First-principles data

At the PBE level, the neptunium iridium silicide NpIrSi in Pnma shows a net magnetization of 0.00 μB per atom. At the PBE level, the molybdenum platinum boride Mo₄PtB₄ in P4̄m2 shows a density of 10.40 g/cm3, an energy relative to competing phases of 42 meV/atom, an atomization energy per atom of 6.64 eV/atom and a total DOS at the Fermi energy of 0.39 per eV per atom. According to G0W0 with the Bethe-Salpeter equation (from r2SCAN), alpha-sodium amide has a calculated optical energy gap from BSE on top of G0W0 of 3.99 eV, a lowest G₀W₀-BSE excitation energy at Q = 0 of 3.99 eV and a calculated binding energy of the exciton associated with the optical gap of 0.99 eV. At the r2SCAN level, the rubidium oxide Rb₄O₁₅ in P1 shows an E_form of -0.48 eV/atom. At the a study of an altermagnet's splitting in HSE06 (with r2SCAN+U's k-mesh correction) level, the lanthanum molybdenum oxide LaMoO₃ in Pnma shows an average altermagnetic splitting ⟨ΔE⟩ from HSE06 of 0.010 eV. At the r2SCAN level, the lanthanum tungsten oxide LaWO₃ in Pnma shows an E_form of -2.59 eV/atom. At the HSE06 level, LaSc(BO3)2 in C2 shows a calculated energy gap of 6.27 eV. At the r2SCAN+rVV10 level, the cesium manganese oxide CsMnO₂ in Cmcm shows a net magnetization of 0.00 μB per atom. At the r2SCAN level, Co₇Ga intermetallic in P6̄m2 shows an E_form of 0.01 eV/atom. At the r2SCAN+U+rVV10 level, the manganese fluoride Mn₁₂F₂₃ in Pmm2 (remark: the magnetic order is undecided) shows a largest atomic magnetic moment of 4.25 μB, a saturation magnetic polarisation J_s of 0.00 T and a ferromagnetic stabilization energy relative to the lowest competing magnetic order of -13 meV per magnetic atom. At the HSE06 level, BiILi₂O₂ in Amm2 shows a calculated smallest direct band-gap energy E_g,dir of 3.05 eV. At the r2SCAN level, the calcium yttrium cobalt oxide CaYCo₂O₆ in Imm2 shows a largest atomic magnetic moment of 0.95 μB, a saturation magnetic polarisation J_s of 0.12 T and a ferromagnetic stabilization energy relative to the lowest competing magnetic order of 28 meV per magnetic atom. According to r2SCAN, the cobalt germanide Co₇Ge in Cmmm has a largest atomic magnetic moment of 2.10 μB, a saturation magnetic polarisation J_s of 1.67 T, an abs(P(E_F)) of 65 % and a ferromagnetic stabilization energy relative to the lowest competing magnetic order of 118 meV per magnetic atom. At the PBE level, the erbium platinum germanide ErPtGe in Pnma (remark: 4f moments left out) shows a net magnetization of 0.00 μB per atom. At the r2SCAN level, CrSbTeZn in R3m (remark: the magnetic order is undecided) shows a largest atomic magnetic moment of 3.31 μB, a saturation magnetic polarisation J_s of 0.00 T, an abs(P(E_F)) of 0.0 % and a ferromagnetic stabilization energy relative to the lowest competing magnetic order of -1 meV per magnetic atom. According to PBE, Hf₃Ga₁₁ intermetallic in P4/mmm has a bulk modulus K of 88 GPa. According to r2SCAN, ordered Be₃As₁.₅P₀.₅ in C2 has a calculated energy gap of 0.97 eV. According to r2SCAN+rVV10, the cesium silver copper bromide Cs₂AgCuBr₆ in I4/mmm has a V/N of 29.8 Å³ per atom. At the r2SCAN+rVV10 level, ordered Cs₀.₂₅Rb₀.₅Na₀.₂₅Br in Pmm2 shows an E_form of -1.91 eV/atom. According to PBE, Cr₂F₇Fe₃O₇ in P1̄ has a V/N of 14.9 Å³ per atom. According to GW (G0W0@HSE06), the lithium strontium arsenide LiSrAs in P6₃/mmc (start: HSE06) has a calculated energy gap of 2.43 eV. At the r2SCAN level, La2MgRuO6 in R-3 shows a density of 6.77 g/cm3 and an atomization energy per atom of 6.17 eV/atom. At the HSE06 level, AsCuKO₄ in I4̄ shows a largest atomic magnetic moment of 0.77 μB, a saturation magnetic polarisation J_s of 0.11 T and a ferromagnetic stabilization energy relative to the lowest competing magnetic order of 1 meV per magnetic atom. According to r2SCAN, Sc₂(CN₂)₃ (scandium carbodiimide) in C2/m has a density of 2.34 g/cm3, an energy relative to competing phases of 7 meV/atom and an atomization energy per atom of 6.27 eV/atom.